First-principles data

BeSr2N2 [No. 139] by LDA (remark: doubtful) → static dielectric constant 17.2
TiAg2Ga [P63/mmc] by SevenNet-l3i5 (machine-learned potential) → shear modulus (Hill average) 14.07 GPa, Young's modulus (Hill average) 40.37 GPa, elastic constant C11 129.8 GPa, elastic constant C12 119.8 GPa, elastic constant C13 68.95 GPa, elastic constant C33 150.5 GPa
Sc3LaN4 [No. 187], keeping the YSc3N4 lattice by MS-B86bl → calculated band gap 0.00 eV
NiCu2SiO4 [No. 10] by PBEsol+U → mean electron effective mass 0.61 m_e
TaNbSiGe [Pmm2] by HSE03 → volume 16.3 Å³/atom
PbCs2Cl4Br2 [No. 139] by LDA → mean electron effective mass 0.24 m_e
InGaAl2SbAs3 [Cm] by PET-OMat-S (machine-learned potential) → bulk modulus 54 GPa
MgSc3Ru2 [P4/mmm] by vdW-DF2 → density of states within about 0.2 eV of the Fermi level 0.686 states/eV per atom